Compound & Symmetry & Case & Method & Remark & Result \\
\hline
SnGe4SeTe4 & Cm & - & SCAN & - & hole mass (harmonic mean over directions) 0.196 m_e \\
bismuth diselenide (BiSe$_2$) & C2/m & - & PBE+D3(BJ) & - & hole mass (harmonic mean over directions) 0.217 m_e \\
Zr$_2$HfSiO$_8$ & Pmm2 & - & AM05 & - & hole mass (harmonic mean over directions) 1.461 m_e \\
Ga$_3$PAsSb & Cm & - & DFT (LDA) & doubtful: the gap is so narrow that the bands may be inverted & hole mass (harmonic mean over directions) 0.061 m_e \\
ordered In$_{0.75}$Ga$_{0.25}$Te$_{0.25}$Se$_{0.75}$ & Pm & (001)-plane biaxial strain: -2.25%, cell clamped out of plane & r2SCAN+D3(BJ) & - & hole mass (harmonic mean over directions) 0.262 m_e; energy relative to the unstrained cell 9.450 meV/atom; mean in-plane stress, positive in tension -2.318 GPa \\
CuAgY$_2$Cl$_8$ & P$\bar{4}$ & - & DFT-PBE & doubtful & hole mass (harmonic mean over directions) 9.335 m_e \\
hafnium disulfide (HfS$_2$) & - & two-dimensional crystal & DFT-PBEsol & - & hole mass (harmonic mean over directions) 0.246 m_e \\
SnCdO$_2$ & P4mm & in the unit cell of MgSnO$_2$ & r2SCAN+rVV10 & - & hole mass (harmonic mean over directions) 1.699 m_e \\
BiZrBaNaO$_6$ & F$\bar{4}$3m & +1.2% (001) biaxial strain & DFT-PBE & doubtful & hole mass (harmonic mean over directions) 1.507 m_e \\
M'-yttrium tantalate & P2/c & -1.2% (001) biaxial strain & DFT-PBEsol & - & hole mass (harmonic mean over directions) 1.808 m_e; energy relative to the unstrained cell 3.426 meV/atom; mean in-plane stress, positive in tension -3.551 GPa \\
ordered Sn$_{0.5}$Si$_{0.5}$O$_2$ & I4$_1$md & - & r2SCAN+rVV10 & - & hole mass (harmonic mean over directions) 1.403 m_e \\
InYPb$_2$Se$_5$ & Cmc2$_1$ & - & DFT-PBEsol & - & hole mass (harmonic mean over directions) 0.408 m_e \\
ordered Sc$_{0.25}$Al$_{0.75}$N & Cm & (100)-plane biaxial strain: +2%, cell clamped out of plane & DFT-r2SCAN & - & hole mass (harmonic mean over directions) 2.612 m_e; energy relative to the unstrained cell 12.26 meV/atom; mean in-plane stress, positive in tension 8.584 GPa \\
ordered Hf$_{0.25}$Ti$_{0.75}$O$_2$ & C2/m & uniaxial strain ∥ [001]: -0.75% & DFT-PBE & - & hole mass (harmonic mean over directions) 2.981 m_e; energy relative to the unstrained cell 0.304 meV/atom; uniaxial stress, positive in tension -1.086 GPa \\
Y$_2$ScLaO$_6$ & R3 & - & DFT-PBE & - & hole mass (harmonic mean over directions) 1.677 m_e; shear modulus (Hill average) 55.51 GPa; Young's modulus (Hill average) 146.3 GPa; elastic constant C11 241.0 GPa; elastic constant C12 124.3 GPa \\
Cd$_4$SrS$_5$ & R$\bar{3}$m & pressure: 1.5 GPa & DFT-PBEsol & doubtful & hole mass (harmonic mean over directions) 0.500 m_e \\
H$_{12}$CuSnN$_2$O$_6$ & P$\bar{1}$ & -1.5% (100) biaxial strain & MS2 & - & hole mass (harmonic mean over directions) 2.475 m_e; largest spin moment on one atom 0.690 μB \\
Pb2ZrTiO6 & Imm2 & +1.5% shear strain between [001] and [010] & DFT-PBEsol & - & hole mass (harmonic mean over directions) 0.540 m_e; energy relative to the unstrained cell -0.084 meV/atom; shear stress 0.416 GPa \\
GaAl2F9 & P4/mmm & - & AM05 & - & hole mass (harmonic mean over directions) 2.622 m_e \\
BiBaO$_2$Cl & Cmcm & -1% (001) biaxial strain & PBE+D4 & - & hole mass (harmonic mean over directions) 2.381 m_e \\
Ga$_2$InScO$_6$ & R3 & -0.75% (0001) biaxial strain & DFT-r2SCAN & doubtful & hole mass (harmonic mean over directions) 3.235 m_e \\
Ti$_2$ZrPb$_3$O$_9$ & Pm & - & mBJ & doubtful & hole mass (harmonic mean over directions) 0.627 m_e \\
LaYO3 & C2/m & -3% biaxial strain in the (001) plane, other dimensions held & mBJ & - & hole mass (harmonic mean over directions) 2.507 m_e \\
K2PbSnCl6 & P4/mmm, tetragonal & - & PBE+SOC & - & hole mass (harmonic mean over directions) 0.119 m_e \\